DFT results

With HSE06 on r2SCAN geometries, we obtain for an O atom (bonded to 2 In and 1 Ga; 3.69 Å from the defect) at interstitial H (charge +1; as a hydroxyl; nearest metals Zn at 2.5 Å, In at 2.8 Å, In at 2.8 Å, Ga at 3.0 Å and In at 3.1 Å) in amorphous InGaZnO<sub>4</sub> generated with a cooling rate of 270 K/ps (remark: such values missed their lab check; a learned potential made the glass) a ¹⁷O C_Q of 5.72 MHz. With transition-state theory on rev-vdW-DF2//r2SCAN+rVV10, we obtain for the reaction MoCl4* + H2 → MoHCl3* + HCl on product surface of O-H* + MoCl<sub>5</sub> → O-MoCl<sub>4</sub>* + HCl on methylated amorphous SiO<sub>2</sub> (a model for SiOCH with 2.8 Si-CH<sub>3</sub> and 1.4 OH per square nanometer) (1.45 nm² cell, gas at 10 Pa) (remark: not checked against measurements; from a constrained structure, not a true saddle; one patch of a glass that a learned potential made; the reference surface relaxed to a lower form; the slab may have a lower form; with estimated vibrations) an Arrhenius E<sub>a</sub> of the reaction from the adsorbed state at 250 °C of 0.78 eV, a log10 of the first-order rate constant for reaction of the adsorbed species, in s⁻¹, at 250 °C of 3.2 and a log10 of the reactive sticking coefficient at 250 °C of -9.2. With HSE06, we obtain for monoclinic (P21/c) HfO2 with Al on 12.5% of the cation sites, Si on 6.25% of the cation sites and compensating vacancies on 3.12% of the O sites (stress-free, one quasi-random Hf26Al4Si2O62 cell) (remark: not checked against measurements) a pseudocubic short-axis length of 5.070 Å, a b<sub>pc</sub> (a<sub>pc</sub> ≤ b<sub>pc</sub> ≤ c<sub>pc</sub>) of 5.088 Å and a longest pseudocubic lattice constant of 5.313 Å. Calculations on Rh on Si's site in 3C-SiC [F-43m] (charge +1, no free-carrier scattering, 1e20 defects/cm³) with HSE06 (partly with r2SCAN force constants) + T-matrix and Boltzmann transport (remark: the same calculation in r2SCAN missed its lab check on dopants that give free carriers; the defect's scattering is probably a little low; may not be converged in the phonon mesh; from a small supercell, whose images affect the defect strongly) yield a lattice thermal conductivity κ<sub>L</sub> at room temperature for a boundary mean free path of 20 nm of 31.1 W/m-K, a lattice thermal conductivity κ<sub>L</sub> at room temperature for a boundary mean free path of 100 nm of 68.9 W/m-K and a lattice thermal conductivity κ<sub>L</sub> at room temperature for a boundary mean free path of 1000 nm of 112 W/m-K.